cubic LaYOs4 intermetallic (F-43m), lutetium substitutional on yttrium, 1 in 4 by DFT (r2SCAN) -> unit cell dimension a 7.634 angstrom, average of the 16 shortest interatomic distances from the doping site 3.180 angstrom, relative change in volume per atom -0.335 %